| Crystal | Symmetry | observed | Theory | Result |
|---|---|---|---|---|
| CrTi2O5 | P-1 | - | r2SCAN+U | density 4.48 g/cm³; energy above competing phases -1 meV/atom |
| IrNi₃Er₄ | Pmm2, No. 25 | - | r²SCAN | density 11.03 g/cm³; energy above competing phases 29 meV/atom; states at Fermi level 0.62 per eV per atom |
| AgCuHgGeTe4 | I-4 | - | r2SCAN+rVV10 | density 6.64 g/cm³; energy above competing phases 8 meV/atom; cohesive energy 2.87 eV/atom |
| In₂CdSe₂S₂ | P4̄2m, No. 111 | - | r2SCAN+rVV10 | density 4.99 g/cm³; energy above competing phases 37 meV/atom; cohesive energy 3.31 eV/atom |
| CrB₄ | Pnnm, No. 58 | density = 4.25 g/cm³ (orthorhombic) | r²SCAN | density 4.34 g/cm³; energy above competing phases -61 meV/atom; cohesive energy 5.92 eV/atom; states at Fermi level 0.07 per eV per atom |
| Sr₅Si₂N₆ | C2/c, No. 15 | - | r²SCAN | density 4.45 g/cm³; energy above competing phases -57 meV/atom; cohesive energy 4.82 eV/atom |
| B2 PtSc | Pm3̄m, No. 221 | - | r²SCAN | density 11.23 g/cm³; energy above competing phases 14 meV/atom; states at Fermi level 0.54 per eV per atom |
| Bi₄Ba₃KO₁₂ | Pmm2, No. 25 | - | r²SCAN | density 7.61 g/cm³; energy above competing phases 0 meV/atom; cohesive energy 4.31 eV/atom; states at Fermi level 0.11 per eV per atom |